Crystal; System; Method; Remark; Result
glassy Ga2O3; "O atom (neighbours Ga at 1.87 Å (which has 4 O), Ga at 1.91 Å (4 O), Ga at 1.92 Å (3 O); 3.22 Å from the defect) at an O vacancy (charge 0; the missing O was bonded to 3 Ga; nearest metals Ga at 1.4 Å, Ga at 1.7 Å, Ga at 2.5 Å, Ga at 3.3 Å and Ga at 3.4 Å)"; r²SCAN; "not checked against measurements; a learned potential made the glass; with the core hole its sign may differ"; "initial-state chemical shift of the O 1s binding energy from its mean in the defect-free film 0.30 eV; initial-state chemical shift of the O 1s XPS binding energy from the same atom's defect-free value -0.38 eV"
the aqueous equilibrium [Co(SO4)(H2O)5]⁺ + SO4²⁻ ⇌ [Co(SO4)2(H2O)4]⁻ + H2O; ligand, in any protonation state: sulfate; r²SCAN-D4/SMD//B3LYP-D4 with no outer waters; "the same calculation in ωB97M-V/SMD missed its lab check; the method's mean absolute error on like measurements is 10.1 log units"; log K for binding at 25 °C 17.3